{"compound": "BaYLiSe3", "space_group": "No. 63", "method": "GGA-PBEsol", "volume per atom [Å^3/atom]": 25.6}
{"compound": "Mg2CdO3", "space_group": "No. 10", "method": "B1WC", "absorption edge at α = 10 μm⁻¹ [eV]": 4.370, "R at 589 nm [%]": 9.446, "n(589 nm)": 1.887, "Im(ñ) at 589 nm": 0.000, "n(193 nm)": 2.109, "Im(ñ) at 193 nm": 0.492}
{"compound": "Na2CuAsO4", "space_group": "P1", "method": "HSE", "remark": "doubtful", "volume per atom [Å^3/atom]": 13.8}
{"compound": "ilmenite-type ZnTiO3", "space_group": "R-3", "method": "PET-OMat-S (machine-learned potential)", "isotropic shear modulus μ (Hill approximation) [GPa]": 46.06, "isotropic Young's modulus in the Voigt–Reuss–Hill (VRH) scheme [GPa]": 126.6, "C11 [GPa]": 305.4, "C12 [GPa]": 152.3, "C13 [GPa]": 102.7, "C33 [GPa]": 224.9}